Computed values

With r2SCAN+rVV10, we obtain for At6Fr2NaPu [Fm-3m] a mass density of 6.59 g/cm3 and a formation energy E_f calculated with spin–orbit coupling (SOC) of -1.207 eV per atom. Calculations on Cs3NaPt2(CN)8·3H2O [C2/c] with r2SCAN+rVV10 yield a mass density of 3.68 g/cm3. As measured, H2Ti (Fm-3m) has a density of 3.75 g/cm³ (fcc). Calculations on δ-H2Ti with r2SCAN (remark: elastically unstable) yield a mass density of 3.88 g/cm3. Calculations on Co2Fe6Mo8O45Sr16 [P1] with r2SCAN+U yield a mass density of 5.49 g/cm3. With r2SCAN, we obtain for A15 AuTa3 a mass density of 17.4 g/cm3. With r2SCAN, we obtain for F5LaSn [C2/c] a mass density of 3.93 g/cm3. With r2SCAN, we obtain for PtTi2V [Ama2] a mass density of 9.35 g/cm3. Calculations on AlFe4 [I4/m] with r2SCAN (remark: elastically unstable) yield a mass density of 6.83 g/cm3. Calculations on Ga3YZn [C2] with r2SCAN (remark: elastically unstable) yield a mass density of 6.55 g/cm3. With r2SCAN+U, we obtain for AlO8W3 [P-1] a mass density of 9.15 g/cm3. Calculations on RbLaSi(CN2)4 [I-4] with r2SCAN (remark: elastically unstable) yield a mass density of 2.75 g/cm3. With r2SCAN, we obtain for IrLa5Ru2 [I4/mcm] a mass density of 8.70 g/cm3. With r2SCAN+U, we obtain for Ag4F6Ni [P4/mnc] a mass density of 6.60 g/cm3. With r2SCAN, we obtain for kuznetsovite (AsClHg3O4) a mass density of 8.50 g/cm3. Calculations on CsCu3Er2S5 [Cmcm] with r2SCAN yield a mass density of 5.95 g/cm3. Calculations on Ba4O12Ru3Y [Cm] with r2SCAN yield a mass density of 6.47 g/cm3. With r2SCAN+rVV10, we obtain for NbRbS4Sr [P21/m] (remark: elastically unstable) a mass density of 3.20 g/cm3. Calculations on CuLaPdSn2 [P21/m] with r2SCAN yield a mass density of 8.20 g/cm3. With r2SCAN+rVV10, we obtain for C8H24Cl6N2Re [Fm-3m] (remark: elastically unstable) a mass density of 1.71 g/cm3. With r2SCAN+U, we obtain for Ba3CoO4 [C2/c] a mass density of 5.96 g/cm3. Calculations on AuLaS2SeSr [Cmcm] with r2SCAN+rVV10 (remark: elastically unstable) yield a mass density of 6.14 g/cm3. With r2SCAN, we obtain for CaPdF5 [C2/c] a mass density of 3.72 g/cm3. With r2SCAN, we obtain for CeZn3 [Cmcm] a mass density of 7.25 g/cm3. With r2SCAN, we obtain for AgCrSe4Ti [Ima2] a mass density of 5.55 g/cm3. Calculations on Al4AuBa2In3 [P-4m2] with r2SCAN yield a mass density of 6.01 g/cm3. Calculations on AgCa2CoN2 [Pmmm] with r2SCAN yield a mass density of 4.72 g/cm3. Calculations on Cu2AuSbSe4 [I-42m] with r2SCAN yield a mass density of 6.60 g/cm3. With r2SCAN, we obtain for La2MnS5Y [Cmc21] a mass density of 4.74 g/cm3. Calculations on BaCuF5 [Imma] with r2SCAN yield a mass density of 4.61 g/cm3. With r2SCAN, we obtain for BF4Ga [I-42m] a mass density of 2.83 g/cm3. Calculations on Sc3Co2Sn7 [Cmmm] with r2SCAN yield a mass density of 6.91 g/cm3. Calculations on β-HV2 [C2/m] with r2SCAN (remark: elastically unstable) yield a mass density of 6.00 g/cm3.